Relaxed structures from a DFT study of an ordered monolayer of the sulfonic acid C8H18O3S (R-SO3H → RSO3* + H*, R = octyl, H* on a surface anion) on bare GaN(10-10)

They can include metastable forms, forms that only their symmetry keeps from distorting, and reference structures, such as a clean host or a free molecule. Many lattices were held, and may come from another functional. Learned potentials proposed many of the starting structures, and made any amorphous part.

A slab (16 C, 24 Ga, 36 H, 24 N, 6 O and 2 S atoms), relaxed in rev-vdW-DF2 with the first 24 atoms held:
108
Lattice="-8.053 1.5158 0 -0.3234 -6.0632 0 0 0 42" pbc="T T F"
N -2.652 -5.104 1
N -7.912 -2.072 1
N -5.12 -0.557 1
Ga -7.057 -3.647 1.248
Ga -4.265 -2.131 1.248
Ga -1.473 -0.616 1.248
Ga -1.551 -3.802 1.797
Ga -6.812 -0.77 1.797
Ga -4.02 0.746 1.797
N -5.271 -3.609 1.881
N -2.479 -2.093 1.881
N -7.74 0.939 1.881
N -1.259 -4.341 3.729
N -6.519 -1.309 3.729
N -3.727 0.207 3.729
Ga -0.334 -6.043 3.779
Ga -5.595 -3.012 3.779
Ga -2.803 -1.496 3.779
Ga -2.953 -4.549 4.622
N -6.677 -4.348 4.649
N -3.885 -2.832 4.649
Ga -8.214 -1.517 4.622
N -1.093 -1.316 4.649
Ga -5.422 -0.001 4.622
N -2.648 -5.096 6.496
Ga -6.986 -3.779 6.509
Ga -4.186 -2.273 6.518
N -7.923 -2.066 6.506
Ga -1.405 -0.754 6.513
N -5.119 -0.554 6.484
Ga -4.351 -5.3 7.412
Ga -1.57 -3.782 7.441
N -5.295 -3.588 7.423
N -2.485 -2.064 7.443
Ga -6.811 -0.753 7.411
N -7.755 0.963 7.437
Ga -0.343 -6.05 9.272
N -1.262 -4.354 9.337
Ga -5.526 -3.005 9.303
Ga -2.844 -1.55 9.333
N -6.495 -1.302 9.276
N -3.711 0.2 9.254
N -6.676 -4.359 10.141
Ga -5.396 0.018 10.145
Ga -3.02 -4.465 10.19
N -3.905 -2.828 10.223
Ga -8.191 -1.509 10.163
N -1.07 -1.342 10.163
H -6.812 -4.053 11.116
H -1.283 -1.067 11.133
O -7.456 -1.985 11.897
O -2.673 0.43 11.864
O -5.091 -0.026 12.081
O -1.746 -3.2 12.421
S -3.795 0.199 12.841
S -0.465 -3.583 13.017
H -4.496 -3.544 12.991
H -8.067 0.153 13.602
O -0.39 -4.878 13.67
C -4.309 -4.337 13.738
O -3.522 -0.869 13.763
H -3.297 -4.169 14.143
C -8.075 -0.787 14.18
H -6.37 -4.436 14.406
H -7.05 -1.003 14.524
C -5.359 -4.398 14.844
H -2.06 -2.283 14.864
H -5.239 -2.254 15.111
C -1.053 -2.248 15.31
H -0.939 -0.1 15.428
H -4.891 0.749 15.446
C -5.229 -3.162 15.743
H -0.941 -3.133 15.961
C -0.94 -0.957 16.124
H -4.234 -3.171 16.229
H -7.31 -3.079 16.321
H -3.047 -0.841 16.564
H -8.024 0.591 16.659
C -6.318 -3.06 16.81
H -6.164 -0.911 16.996
C -2.09 -0.79 17.117
H -2.321 -4.697 17.163
H -6.282 -3.953 17.465
C -6.179 -1.797 17.663
H -2.098 -1.636 17.831
C -2.34 -5.536 17.887
H -0.215 -3.086 18.199
H -5.196 -1.805 18.17
H -4.133 0.691 18.309
H -1.381 -5.482 18.439
C -7.284 -1.615 18.704
C -3.498 -5.327 18.863
H -3.388 -3.173 18.886
H -7.032 0.521 18.893
H -7.324 -2.504 19.364
C -3.41 -4.001 19.619
C -7.093 -0.361 19.559
H -3.203 -0.101 19.589
H -5.533 -3.818 20.084
H -1.134 -1.567 20.093
H -6.116 -0.42 20.074
H -2.445 -3.955 20.158
C -4.56 -3.784 20.601
C -0.152 -1.662 20.585
H -4.483 -2.808 21.108
H -8.037 0.766 21.179
H -0.213 -2.512 21.286
H -4.572 -4.566 21.378

A slab (16 C, 24 Ga, 36 H, 24 N, 6 O and 2 S atoms), relaxed in rev-vdW-DF2 with the first 24 atoms held:
108
Lattice="8.3763 4.5474 0 -2.4687 4.5474 0 0 0 42" pbc="T T F"
N 0.464 2.475 1
N 3.256 3.991 1
N 6.048 5.507 1
Ga 1.319 0.9 1.248
Ga 4.111 2.416 1.248
Ga 6.903 3.932 1.248
Ga -1.228 2.262 1.797
Ga 1.564 3.777 1.797
Ga 4.356 5.293 1.797
N -2.155 3.97 1.881
N 0.637 5.486 1.881
N 3.429 7.002 1.881
N -0.935 1.723 3.729
N 1.857 3.239 3.729
N 4.649 4.754 3.729
Ga -0.011 0.02 3.779
Ga 2.781 1.536 3.779
Ga 5.573 3.052 3.779
Ga 0.163 3.03 4.622
Ga 2.955 4.546 4.622
N -0.769 4.747 4.649
Ga 5.747 6.062 4.622
N 2.023 6.263 4.649
N 4.815 7.778 4.649
Ga 1.399 0.77 6.508
Ga 4.188 2.275 6.521
N 0.454 2.476 6.49
Ga 6.972 3.795 6.511
N 3.259 3.996 6.493
N 6.043 5.513 6.506
Ga -1.236 2.277 7.419
Ga 1.554 3.796 7.405
N -2.164 3.996 7.437
Ga 4.339 5.311 7.437
N 0.613 5.505 7.433
N 3.425 7.035 7.433
N 1.856 3.217 9.245
Ga 0.001 0.012 9.269
Ga 5.52 3.003 9.318
N 4.646 4.743 9.314
Ga 0.384 6.094 9.326
N 7.442 6.262 9.313
Ga 0.174 3.042 10.144
Ga 2.888 4.611 10.135
N 4.81 7.782 10.141
N -0.76 4.726 10.178
Ga 5.722 6.075 10.182
N 2.032 6.258 10.195
H 4.727 8.109 11.118
H -0.912 4.988 11.166
O 0.771 2.538 11.959
O 2.879 3.827 11.992
O 5.964 5.551 12.01
H 3.499 6.708 12.415
S 1.589 3.571 12.73
O 6.116 7.91 12.72
O 0.822 4.766 12.995
S 5.738 6.573 13.169
C 3.964 6.523 13.398
H 3.748 5.478 13.664
H 2.793 1.979 13.894
H 5.098 3.524 14.026
C 2.125 2.785 14.23
O 6.367 6.079 14.37
C 3.48 7.518 14.458
H 0.401 1.535 14.628
H 2.726 3.579 14.708
H 6.715 3.739 14.651
H -0.551 3.758 15.059
C 1.027 2.273 15.156
H 2.297 6.069 15.539
C 0.149 3.346 15.806
C 3.039 6.863 15.766
H 1.563 1.716 15.947
H 0.785 4.189 16.147
H 4.153 3.947 16.161
H 3.899 6.359 16.247
C 4.874 3.324 16.725
H 7.178 6.446 16.67
H 6.059 8.689 16.835
C -0.635 2.791 16.998
H 5.643 4.031 17.086
H 1.02 6.42 17.526
C -1.602 3.803 17.61
H 0.077 2.449 17.775
C 4.144 2.683 17.905
H -1.04 4.707 17.922
H 2.575 4.16 17.996
H 5.367 6.956 18.488
H 2.403 6.737 18.577
C 3.288 3.674 18.693
H 6.901 4.748 18.763
C 6.001 7.806 18.814
H 3.926 4.488 19.092
H 1.937 2.165 19.441
C 7.598 4.31 19.501
H 6.715 7.388 19.551
H -0.137 0.598 19.839
C 2.503 3.03 19.837
H 0.801 4.392 19.796
H 3.683 7.477 20.376
C 1.538 4 20.517
H 3.209 2.616 20.58
C 6.81 3.758 20.688
H 2.077 4.863 20.943
H 6.178 4.532 21.153
H 0.983 3.515 21.335
H 5.019 7.913 21.465

A slab (16 C, 24 Ga, 36 H, 24 N, 6 O and 2 S atoms), relaxed in rev-vdW-DF2 with the first 24 atoms held:
108
Lattice="-8.053 1.5158 0 -0.3234 -6.0632 0 0 0 42" pbc="T T F"
N -2.652 -5.104 1
N -7.912 -2.072 1
N -5.12 -0.557 1
Ga -7.057 -3.647 1.248
Ga -4.265 -2.131 1.248
Ga -1.473 -0.616 1.248
Ga -1.551 -3.802 1.797
Ga -6.812 -0.77 1.797
Ga -4.02 0.746 1.797
N -5.271 -3.609 1.881
N -2.479 -2.093 1.881
N -7.74 0.939 1.881
N -1.259 -4.341 3.729
N -6.519 -1.309 3.729
N -3.727 0.207 3.729
Ga -0.334 -6.043 3.779
Ga -5.595 -3.012 3.779
Ga -2.803 -1.496 3.779
Ga -2.953 -4.549 4.622
N -6.677 -4.348 4.649
N -3.885 -2.832 4.649
Ga -8.214 -1.517 4.622
N -1.093 -1.316 4.649
Ga -5.422 -0.001 4.622
N -2.664 -5.104 6.489
Ga -6.977 -3.792 6.521
Ga -4.195 -2.264 6.511
N -7.907 -2.071 6.489
Ga -1.4 -0.75 6.51
N -5.124 -0.547 6.504
Ga -4.359 -5.292 7.429
Ga -1.557 -3.791 7.39
N -5.273 -3.571 7.441
N -2.491 -2.07 7.443
Ga -6.822 -0.755 7.433
N -7.764 0.953 7.431
N -1.259 -4.353 9.234
Ga -8.315 -4.527 9.312
Ga -5.635 -3.055 9.331
Ga -2.805 -1.503 9.282
N -6.515 -1.316 9.309
N -3.726 0.193 9.307
Ga -2.948 -4.544 10.125
Ga -0.17 -3.046 10.136
N -6.682 -4.333 10.201
N -3.869 -2.859 10.181
N -1.082 -1.337 10.175
Ga -5.483 0.093 10.193
H -4.031 -2.542 11.15
H -1.217 -1.057 11.158
O -2.341 -4.999 11.943
O -4.997 -0.698 11.882
O -0.233 -3.712 11.972
S -1.494 -4.017 12.742
O -2.235 -2.836 13.128
O -6.95 0.049 13.205
S -5.54 -0.317 13.283
H -6.006 -2.601 13.511
H -8.211 -4.132 13.717
O -4.66 0.644 13.918
H -4.335 -2.202 13.988
C -0.901 -4.944 14.133
C -5.389 -1.902 14.101
H -2.174 -0.322 14.211
H -0.387 -4.183 14.746
C -2.001 -5.677 14.893
H -2.779 -4.975 15.238
H -6.302 -3.97 15.567
C -5.809 -1.862 15.568
H -6.843 -1.476 15.653
H -0.217 -0.979 15.707
H -2.485 -2.005 15.999
H -4.673 -3.622 16.101
H -5.167 -1.155 16.121
C -1.071 -0.377 16.073
C -5.716 -3.263 16.18
H -0.982 -5.727 16.814
C -2.079 -1.303 16.754
H -2.941 -0.713 17.122
H -0.567 -2.631 17.536
H -6.392 0.627 17.532
C -6.176 -3.347 17.633
H -7.216 -2.975 17.713
H -2.769 -3.812 17.773
C -1.462 -2.094 17.907
H -5.065 -5.144 18.091
C -6.106 -4.775 18.177
H -5.564 -2.676 18.264
C -2.417 -3.102 18.547
H -1.092 -1.393 18.681
H -3.321 -2.576 18.912
H -0.846 -4.35 19.337
H -6.773 -0.941 19.479
H -2.672 0.379 19.508
C -6.252 1.147 19.624
H -7.621 -4.562 19.708
C -1.78 -3.882 19.698
H -5.131 -0.65 20.064
C -6.174 -0.29 20.142
C -2.696 -4.957 20.282
H -5.978 -4.25 20.277
H -1.475 -3.177 20.493
H -3.619 -4.513 20.693
H -2.203 -5.514 21.094
C -6.664 -0.438 21.581
H -7.71 -0.099 21.678
H -6.62 -1.485 21.92
H -6.055 0.167 22.273

A slab (8 C, 16 Ga, 18 H, 16 N, 3 O and 1 S atoms), relaxed in rev-vdW-DF2 with the first 16 atoms held:
62
Lattice="0.3234 6.0632 0 -5.2608 3.0316 0 0 0 42" pbc="T T F"
N -4.797 5.507 1
N -2.005 7.022 1
Ga -3.942 3.932 1.248
Ga -1.15 5.448 1.248
Ga -1.228 2.262 1.797
Ga -3.697 6.809 1.797
N -2.155 3.97 1.881
N -4.624 8.518 1.881
N -0.935 1.723 3.729
N -3.404 6.27 3.729
Ga -0.011 0.02 3.779
Ga -2.48 4.567 3.779
N -3.561 3.231 4.649
N -0.769 4.747 4.649
Ga -5.098 6.062 4.622
Ga -2.306 7.578 4.622
Ga -3.864 3.792 6.516
Ga -1.076 5.314 6.514
N -4.803 5.506 6.496
N -2.004 7.032 6.496
Ga -1.236 2.277 7.432
N -2.158 3.994 7.431
Ga -3.711 6.835 7.398
N -4.647 8.549 7.438
N -3.394 6.262 9.241
N -0.93 1.712 9.342
Ga -5.205 3.061 9.326
Ga -2.514 4.523 9.303
Ga -2.7 1.596 10.127
N -0.765 4.738 10.141
Ga -5.078 6.093 10.124
N -3.557 3.247 10.231
H -0.915 5.024 11.118
O -2.273 6.67 11.912
O -4.677 6.025 12.042
H -2.874 4.045 12.623
S -3.413 6.298 12.833
C -3.007 4.7 13.505
O -3.638 7.27 13.872
H -3.941 4.385 14.002
H -0.91 5.049 13.982
H -1.332 2.613 14.143
C -1.829 4.689 14.476
C -1.624 3.26 14.993
H -2.592 2.861 15.346
H -2.04 5.376 15.315
H -0.175 1.055 15.665
H -4.884 6.576 15.773
C -0.59 3.133 16.111
C -0.406 1.679 16.552
H -1.367 1.29 16.944
H -0.902 3.746 16.977
H -4.159 2.451 17.091
H -3.614 4.905 17.212
C -4.573 4.509 17.601
C -4.392 3.042 17.996
H 0.228 5.681 18.372
H -4.808 5.11 18.501
H -2.33 3.196 18.695
C -3.306 2.822 19.048
H -2.863 7.817 19.29
H -3.545 3.353 19.984

A slab (8 C, 16 Ga, 18 H, 16 N, 3 O and 1 S atoms), relaxed in rev-vdW-DF2 with the first 16 atoms held:
62
Lattice="5.5842 3.0316 0 -2.4687 4.5474 0 0 0 42" pbc="T T F"
N 0.464 2.475 1
N 3.256 3.991 1
Ga 1.319 0.9 1.248
Ga 4.111 2.416 1.248
Ga -1.228 2.262 1.797
Ga 1.564 3.777 1.797
N -2.155 3.97 1.881
N 0.637 5.486 1.881
N -0.935 1.723 3.729
N 1.857 3.239 3.729
Ga -0.011 0.02 3.779
Ga 2.781 1.536 3.779
Ga 0.163 3.03 4.622
Ga 2.955 4.546 4.622
N -0.769 4.747 4.649
N 2.023 6.263 4.649
Ga 1.395 0.767 6.513
N 0.47 2.486 6.496
N 3.249 3.988 6.495
Ga 1.716 6.818 6.519
Ga 1.557 3.8 7.434
N -2.16 3.997 7.421
Ga 4.346 5.311 7.394
N 0.612 5.508 7.446
N 4.656 4.736 9.245
N 1.872 3.231 9.338
Ga 0.381 6.091 9.336
Ga 3.061 7.544 9.297
Ga 0.13 3.044 10.09
Ga 2.933 4.652 10.137
N -0.77 4.738 10.158
N 2.029 6.266 10.201
H -0.934 4.955 11.153
O 0.113 2.53 11.994
O 3.578 4.251 12.038
S -0.711 1.492 12.728
O 0.077 0.312 13.012
H 3.602 6.011 13.988
C -1.166 2.294 14.257
H 0.316 3.86 14.277
H 1.776 1.906 14.451
C -0.014 3.035 14.932
H 4.028 4.503 14.88
C 1.182 2.172 15.344
H 1.457 6.504 15.745
H 0.825 1.214 15.768
H -0.444 3.513 15.832
H 2.32 3.892 15.996
C 2.071 2.88 16.366
C 3.355 2.114 16.683
H 0.624 5.65 17.048
H 3.526 6.194 17.191
H 1.498 3.041 17.302
H 4.593 3.779 17.312
C 4.25 2.805 17.712
C 2.995 6.512 18.108
H 3.659 3.044 18.618
H -1.233 5.13 18.557
H 2.649 5.579 18.59
C -1.621 4.214 19.034
H -0.757 3.583 19.302
H -2.12 4.514 19.97

A slab (8 C, 16 Ga, 18 H, 16 N, 3 O and 1 S atoms), relaxed in rev-vdW-DF2 with the first 16 atoms held:
62
Lattice="0.3234 6.0632 0 -5.2608 3.0316 0 0 0 42" pbc="T T F"
N -4.797 5.507 1
N -2.005 7.022 1
Ga -3.942 3.932 1.248
Ga -1.15 5.448 1.248
Ga -1.228 2.262 1.797
Ga -3.697 6.809 1.797
N -2.155 3.97 1.881
N -4.624 8.518 1.881
N -0.935 1.723 3.729
N -3.404 6.27 3.729
Ga -0.011 0.02 3.779
Ga -2.48 4.567 3.779
N -3.561 3.231 4.649
N -0.769 4.747 4.649
Ga -5.098 6.062 4.622
Ga -2.306 7.578 4.622
Ga -3.87 3.798 6.511
Ga -1.074 5.305 6.518
N -4.804 5.514 6.496
N -1.998 7.027 6.496
Ga -1.234 2.277 7.432
N -2.176 3.983 7.431
Ga -3.706 6.836 7.399
N -4.634 8.555 7.437
N -3.398 6.258 9.244
N -0.917 1.721 9.34
Ga -2.428 4.568 9.299
Ga 0.275 6.037 9.323
Ga 0.135 3.158 10.116
Ga -2.32 7.561 10.139
N -3.55 3.205 10.163
N -0.792 4.764 10.212
H -3.719 3.491 11.137
O -4.444 5.727 11.955
O -2.319 7.03 12.029
H -1.904 4.434 12.487
S -3.331 6.242 12.838
C -2.533 4.723 13.351
H -3.375 4.015 13.452
O -3.792 7.006 13.967
H -0.901 2.831 14.239
H -0.804 5.352 14.506
C -1.737 4.78 14.65
C -1.417 3.341 15.073
H -2.366 2.79 15.224
H -2.328 5.289 15.432
H -4.936 4.383 15.752
H -4.897 6.866 16.189
C -0.554 3.238 16.328
C -0.174 1.79 16.641
H -1.094 1.191 16.793
H -3.616 2.807 17.22
H -1.091 3.677 17.19
H -3.606 5.273 17.709
C -4.52 4.663 17.855
C -4.125 3.208 18.117
H -4.718 8.664 18.239
H -5.022 5.076 18.752
H -2.306 3.63 19.249
C -3.228 3.032 19.341
H -2.932 1.98 19.477
H -3.743 3.358 20.26

A slab (16 C, 40 Ga, 36 H, 40 N, 6 O and 2 S atoms), relaxed in rev-vdW-DF2 with the first 40 atoms held:
140
Lattice="-13.6372 -1.5158 0 -0.3234 -6.0632 0 0 0 42" pbc="T T F"
N -5.444 -6.62 1
N -13.497 -5.104 1
N -2.652 -5.104 1
N -10.705 -3.588 1
N -7.912 -2.072 1
Ga -12.642 -6.679 1.248
Ga -9.85 -5.163 1.248
Ga -7.057 -3.647 1.248
Ga -4.265 -2.131 1.248
Ga -1.473 -0.616 1.248
Ga -4.343 -5.317 1.797
Ga -12.396 -3.802 1.797
Ga -1.551 -3.802 1.797
Ga -9.604 -2.286 1.797
Ga -6.812 -0.77 1.797
N -10.855 -6.64 1.881
N -8.063 -5.125 1.881
N -5.271 -3.609 1.881
N -13.324 -2.093 1.881
N -2.479 -2.093 1.881
N -4.051 -5.856 3.729
N -12.104 -4.341 3.729
N -1.259 -4.341 3.729
N -9.312 -2.825 3.729
N -6.519 -1.309 3.729
Ga -11.179 -6.043 3.779
Ga -0.334 -6.043 3.779
Ga -8.387 -4.527 3.779
Ga -5.595 -3.012 3.779
Ga -2.803 -1.496 3.779
N -12.261 -7.38 4.649
Ga -5.745 -6.065 4.622
N -9.469 -5.864 4.649
Ga -2.953 -4.549 4.622
N -6.677 -4.348 4.649
Ga -11.006 -3.033 4.622
Ga -0.161 -3.033 4.622
N -3.885 -2.832 4.649
Ga -8.214 -1.517 4.622
N -1.093 -1.316 4.649
Ga -12.567 -6.811 6.514
N -5.456 -6.621 6.497
Ga -9.766 -5.309 6.518
N -13.502 -5.097 6.507
N -2.654 -5.106 6.49
Ga -6.983 -3.784 6.514
N -10.7 -3.59 6.49
Ga -4.192 -2.271 6.52
N -7.909 -2.062 6.499
Ga -1.399 -0.76 6.519
Ga -7.142 -6.819 7.445
N -10.877 -6.615 7.44
Ga -4.361 -5.301 7.408
N -8.067 -5.102 7.44
Ga -12.397 -3.773 7.396
Ga -1.585 -3.78 7.403
N -5.298 -3.583 7.435
Ga -9.609 -2.263 7.4
N -13.326 -2.061 7.44
N -2.493 -2.067 7.426
N -4.043 -5.867 9.247
N -9.3 -2.835 9.246
Ga -11.102 -6.044 9.322
Ga -8.414 -4.578 9.314
N -12.077 -4.353 9.311
N -1.269 -4.372 9.309
Ga -5.531 -3.007 9.322
Ga -0.052 -0.02 9.32
Ga -2.802 -1.529 9.351
N -6.518 -1.32 9.361
Ga -0.244 -2.903 9.929
Ga -3.038 -4.464 10.125
Ga -10.985 -3 10.121
Ga -8.286 -1.441 10.145
N -12.263 -7.38 10.159
Ga -5.71 -6.045 10.161
N -9.468 -5.852 10.239
N -6.67 -4.367 10.158
N -3.89 -2.814 10.208
N -1.095 -1.322 10.191
H -6.82 -4.069 11.132
H -12.386 -7.144 11.155
O -2.905 -5.265 11.932
O -8.254 -2.434 11.945
O -10.644 -3.139 12.027
O -5.252 -6.092 12.075
H -3.122 -2.006 12.23
H -8.81 -5.07 12.635
S -3.945 -5.881 12.826
S -9.4 -2.833 12.847
H -1.161 -3.474 13.044
H -0.94 -0.996 13.114
C -3.046 -1.461 13.19
C -8.981 -4.427 13.519
C -1.646 -1.5 13.796
O -9.678 -1.874 13.883
H -3.808 -1.874 13.875
O -4.151 -5.117 14.03
H -9.924 -4.762 13.985
C -1.223 -2.955 14.022
H -7.224 -6.444 14.066
H -6.919 -3.999 14.072
H -13.14 -6.693 14.237
H -12.705 -4.211 14.176
C -7.832 -4.43 14.521
H -2.019 -3.485 14.577
C -13.539 -4.625 14.777
H -1.635 -0.952 14.756
C -7.559 -5.875 14.954
C -13.255 -6.08 15.155
H -5.59 -1.851 15.236
H -8.503 -6.35 15.273
H -8.097 -3.803 15.39
H -11.114 -5.987 15.49
H -0.507 -4.968 15.678
H -13.578 -4.016 15.701
H -11.549 -2.326 15.667
H -5.632 -5.391 15.793
C -12.027 -6.274 16.045
C -6.506 -6.007 16.055
H -3.89 -3.425 16.096
C -5.728 -1.396 16.238
C -11.553 -1.651 16.539
H -3.642 -0.931 16.531
H -6.527 -1.99 16.722
H -9.387 -1.667 16.76
H -12.093 -5.59 16.914
H -6.903 -5.61 17.009
C -4.423 -1.546 17.021
C -3.945 -2.996 17.113
H -12.443 -1.918 17.14
H -1.812 -2.565 17.274
C -10.286 -1.879 17.362
H -4.702 -3.598 17.649
H -10.215 -2.921 17.714
H -2.262 -4.193 17.838
C -2.59 -3.141 17.805
H -4.544 -1.126 18.039
H -10.259 -1.224 18.249
H -2.626 -2.768 18.841

A slab (16 C, 40 Ga, 36 H, 40 N, 6 O and 2 S atoms), relaxed in rev-vdW-DF2 with the first 40 atoms held:
140
Lattice="-2.1454 10.6106 0 -8.053 1.5158 0 0 0 42" pbc="T T F"
N -2.328 0.959 1
N -7.589 3.991 1
N -4.797 5.507 1
N -2.005 7.022 1
N -7.266 10.054 1
Ga -6.734 2.416 1.248
Ga -3.942 3.932 1.248
Ga -1.15 5.448 1.248
Ga -6.411 8.479 1.248
Ga -3.619 9.995 1.248
Ga -1.228 2.262 1.797
Ga -6.489 5.293 1.797
Ga -3.697 6.809 1.797
Ga -8.957 9.841 1.797
Ga -6.165 11.357 1.797
N -4.948 2.455 1.881
N -2.155 3.97 1.881
N -7.416 7.002 1.881
N -4.624 8.518 1.881
N -9.885 11.549 1.881
N -0.935 1.723 3.729
N -6.196 4.754 3.729
N -3.404 6.27 3.729
N -8.665 9.302 3.729
N -5.873 10.818 3.729
Ga -0.011 0.02 3.779
Ga -5.272 3.052 3.779
Ga -2.48 4.567 3.779
Ga -7.74 7.599 3.779
Ga -4.948 9.115 3.779
Ga -2.63 1.514 4.622
N -6.354 1.715 4.649
N -3.561 3.231 4.649
Ga -7.89 4.546 4.622
Ga -5.098 6.062 4.622
N -8.822 6.263 4.649
Ga -2.306 7.578 4.622
N -6.03 7.778 4.649
N -3.238 9.294 4.649
Ga -7.567 10.609 4.622
N -2.332 0.968 6.491
Ga -6.648 2.283 6.521
Ga -3.872 3.791 6.524
N -7.579 4.001 6.499
N -4.813 5.505 6.504
Ga -9.121 6.823 6.516
N -2.007 7.02 6.488
Ga -6.335 8.33 6.519
Ga -3.55 9.861 6.508
N -7.264 10.054 6.501
Ga -4.034 0.79 7.402
Ga -1.234 2.293 7.394
N -2.16 4.005 7.43
Ga -3.714 6.823 7.399
N -4.632 8.546 7.429
Ga -8.975 9.853 7.391
N -9.902 11.564 7.417
N -4.969 2.496 7.458
Ga -6.495 5.298 7.466
N -7.432 7.017 7.456
N -0.924 1.716 9.236
N -3.407 6.256 9.249
Ga -8.01 1.553 9.277
Ga -2.528 4.517 9.307
Ga -7.661 7.588 9.34
Ga -4.994 9.061 9.304
N -8.661 9.269 9.299
N -5.86 10.795 9.289
Ga -5.235 3.034 9.43
N -6.202 4.748 9.401
Ga -7.642 10.744 9.96
Ga -2.667 1.602 10.076
Ga -2.34 7.596 10.086
N -3.228 9.292 10.118
N -6.372 1.715 10.208
N -3.536 3.229 10.224
Ga -7.945 4.531 10.188
Ga -5.119 6.163 10.173
N -8.824 6.258 10.187
N -6.025 7.798 10.249
H -3.353 9.616 11.086
H -8.99 6.549 11.162
O -2.039 0.876 11.838
O -4.359 5.78 12.023
O -2.268 7.108 11.981
O -8.219 4.008 12.099
H -4.746 8.515 12.315
H -2.742 3.435 12.587
S -1.228 1.692 12.828
S -3.442 6.647 12.84
C -4.393 8.093 13.272
C -2.373 2.893 13.48
H -6.777 9.412 13.515
H -4.09 1.572 13.604
H -6.203 6.968 13.606
H -4.831 3.943 13.818
H -3.696 8.792 13.766
O -0.681 0.849 13.857
O -2.947 5.999 14.022
H -1.771 3.576 14.101
C -5.59 7.715 14.143
C -3.543 2.277 14.256
C -6.449 8.94 14.462
C -4.479 3.401 14.715
H -8.917 10.238 14.68
H -8.278 7.824 14.782
H -6.895 4.655 14.918
H -6.301 2.241 14.971
H -5.835 9.695 14.99
H -3.162 1.702 15.119
H -5.242 7.238 15.075
H -3.896 4.134 15.3
C -7.672 8.586 15.309
C -5.697 2.974 15.533
C -8.55 9.795 15.628
H -2.867 9.64 15.848
C -6.563 4.193 15.869
H -0.844 4.11 16.034
H -2.297 7.161 16.058
H -7.932 10.578 16.107
H -0.358 1.623 16.236
H -7.336 8.116 16.253
H -5.934 4.955 16.373
H -5.373 2.476 16.468
C -1.691 7.956 16.529
C -7.79 3.903 16.734
C -2.571 9.176 16.808
C -8.634 5.151 16.999
H -4.454 8.113 17.113
H -2.495 2.619 17.261
H -10.025 11.459 17.331
H -8.025 5.9 17.539
H -9.377 9.055 17.487
C -3.818 8.851 17.629
H -7.47 3.466 17.7
C -1.859 3.35 17.788
H -4.427 9.751 17.813
H -2.456 4.264 17.939
H -3.55 8.423 18.609
H -1.629 2.93 18.781
